F-covered amorphous SiO2 (4.1 F atoms/nm²), etch step (*O)SiF3 + Cl(g) → *O• + SiClF3(g) (Cl• breaking the last Si-O back bond, from the Si side; once the site has reacted with 1 HF), initial Si site coordination: 3 F at 1.56/1.56/1.57 Å + 1 O at 1.60 Å, A_cell = 1.45 nm² / r²SCAN+rVV10 (remark: not checked against measurements; one patch of a glass that a learned potential made; one site of one small amorphous model; the surface is metastable, as it has a lower form; without the halogen atom's spin-orbit coupling) / reactant adsorption energy before reaction (negative means binding): -0.25 eV / reaction energy at infinite separation of both reactants and products: 1.24 eV / reaction energy with products still adsorbed, relative to the separated reactants: 0.77 eV
bare (0001) surface of β-Si3N4, etch step NF3(g) → 3 F (each on 1 Si) + N (on 1 N), with the surface's Si-N parted, and Si-N and Si-N formed (NF3 breaking its N-F bond), 1.50 nm² supercell / rev-vdW-DF2//r²SCAN+rVV10 (remark: not checked against measurements; the surface is metastable, as it has a lower form) / E_ads of the reactant (negative if bound): -0.48 eV / product energy relative to the separated reactants: -12.51 eV
(110) face of GaAs with no preadsorbed species, etch step PF3(g) → F (on 1 Ga) + PF2 (on 1 As) (PF3 breaking its P-F bond), 1.35 nm² supercell / rev-vdW-DF2//r²SCAN+rVV10 (remark: not checked against measurements) / E_ads of the reactant (negative if bound): -0.34 eV / product energy relative to the separated reactants: -0.11 eV
Ge(100)-(2×1), SH + H on every dimer, non-alternating (all SH on the same side of the dimer row), reaction S-H* + InMe3 → S-InMe2* + CH4 (first ligand exchange), surface cell area 1.28 nm² / HSE06-D3(BJ)//r²SCAN+rVV10 (remark: not checked against measurements) / reactant adsorption energy (negative if bound): -0.81 eV / E_rxn (separated products vs. separated reactants): -2.19 eV / energy change from separated reactants to products still adsorbed on the surface: -2.39 eV / desorption energy E_des (gaseous product): 0.20 eV
otherwise H-covered Si(001)-2×1, reaction In(CH3)3(g) → In(CH3)2* + CH3* (dissociative adsorption) at the two atoms of one dimer (bare Si and bare Si), 2.36 nm² cell / RPBE//r²SCAN+rVV10 (remark: not checked against measurements) / E_ads before reaction (negative = bound): 0.06 eV / reaction energy ΔE (separated reactants → product): -2.31 eV
bare 4H polytype SiC(11-20), etch step PF3(g) → F (on 1 Si) + PF2 (on 1 C) (PF3 breaking its P-F bond), surface unit cell of 1.07 nm² / RPBE//r²SCAN+rVV10 (remark: not checked against measurements) / reactant adsorption energy before reaction (negative means binding): -0.04 eV / reaction energy relative to the separated reactants: -1.68 eV
clean (110) surface of GaAs, reaction PH3(g) → PH2* + H* (dissociative adsorption; PH2 goes to the Ga atom and H to the Sb atom) at two bonded surface atoms (bare Ga and bare Sb), surface cell area 1.35 nm² / ωB97M-V//r²SCAN+rVV10 (remark: not checked against measurements) / reactant adsorption energy (negative if bound): -0.77 eV / reaction energy from separated reactants to product: 0.12 eV
hydroxylated monoclinic HfO2(-111), with 2.3 terminal OH, 2.3 bridging OH and 2.3 H2O per nm², reaction O-H* + AlCl3 → O-AlCl2* + HCl (first ligand exchange), 1.31 nm² cell / HSE06-D3(BJ)//r²SCAN+rVV10 (remark: not checked against measurements; includes a rearrangement of the surface; other bonds change too) / E_ads before reaction (negative = bound): -3.19 eV
AlN(0001) surface with spectator H adatoms away from the reaction site, reaction AlCH3(g) + NH2* → NH(AlH(CH3))* (insertion in a surface bond) at a surface Al atom, three-quarters of the surface atoms H-terminated, an adjacent Al among them, A = 1.00 nm² per cell / HSE06-D3(BJ)//r²SCAN+rVV10 (remark: not checked against measurements; the path was followed in a higher electronic state; the surface has already gained unpaired spins; the surface rearranged as it relaxed) / reactant adsorption energy (negative if bound): -2.28 eV
TiN(111) surface with every next-layer N site taken by O and H bound to one O in three, reaction O-H* + WF6 → O-WF5* + HF (first ligand exchange), surface cell area 0.93 nm² / RPBE//r²SCAN+rVV10 (remark: not checked against measurements) / reactant adsorption energy (negative if bound): -0.23 eV / E_rxn (separated products vs. separated reactants): 0.69 eV / energy change from separated reactants to products still adsorbed on the surface: 0.54 eV / desorption energy E_des (gaseous product): 0.14 eV
clean anatase TiO2 (001) slab, etch step CH3Cl(g) → CH3 (on 1 O) + Cl (on 1 Ti), with the surface's Ti-O parted (CH3Cl breaking its C-Cl bond), surface unit cell of 1.28 nm² / rev-vdW-DF2//r²SCAN+rVV10 (remark: not checked against measurements; the surface is metastable, as it has a lower form) / reactant adsorption energy before reaction (negative means binding): -0.51 eV / reaction energy relative to the separated reactants: -1.27 eV
(11-20)-oriented α-AlF3, ligand transfer F* + SiHCl(CH3)2 → Cl* + SiHF(CH3)2, which hands Cl to a top Al atom (originally bonded to 5 F), surface unit cell of 1.39 nm² / RPBE//r²SCAN+rVV10 (remark: not checked against measurements) / reactant adsorption energy before reaction (negative means binding): -0.14 eV / reaction energy with products still adsorbed, relative to the separated reactants: 0.22 eV